the La-Rh-Zn compound La4Rh3Zn in No. 25 was studied in r²SCAN, where its mean Bader charge on lanthanum atoms equals 1.26 e, its mean Bader charge on rhodium atoms equals -1.43 e and its mean Bader charge on zinc atoms equals -0.75 e.